gas-phase reaction AsHMe2 → AsMe2 + H by PBE0-D3(BJ) => As-H internuclear distance to the outgoing ligand in the undissociated reactant 1.523 Å, total Wiberg-Mayer bond order to the leaving ligand 0.97, relaxed bond stiffness (inverse compliance) of the bond being cleaved 274 N/m, q_Bader(leaving ligand) in the reactant -0.30 e, electronic dissociation energy with fragments kept at their geometries in the reactant 312 kJ mol⁻¹